Calculated properties

HgS₃TeZn₃ [P3m1, #156], P dopant on a Te site, on 1 of 4 sublattice sites by HSE12s (remark: doubtful) => computed maximum gap around the Fermi energy 0.825 eV, net magnetic moment of the simulation cell (spin only) 0.000 μ_B, maximum site-projected spin moment 0.000 μ_B
BaLaNO(010) surface [Pca2₁, #29], 8.6 Å thin film by HISS (remark: doubtful: it includes the strain energy of another functional's geometry) => E_surf 0.46 J/m²
AuCu₂Zn(110) surface [Pmmm, #47], 4.4 Å thin film by r2SCAN+SOC (remark: doubtful: it includes the strain energy of another functional's geometry) => E_surf 1.11 J/m²
TiSnS2Se2 [Cm], neutral Sn vacancy (next to 4 S and 2 Se), 36-atom cell by r2SCAN => average outward movement of the atoms coordinating the defect site -0.242 Å, maximum atomic displacement in the host lattice 1.560 Å